Computed values

At the LAK on r²SCAN geometries level, an O atom (bonded to 1 In, 1 Ga and 1 Zn at 1.81 to 2.14 Å) in amorphous InGaZnO4 of low density (4.75 g/cm³) (defect-free, quenched sample 4) (remark: such values missed their lab check; a learned potential made the glass) shows a C_Q (e²qQ/h) of ¹⁷O of 5.13 MHz.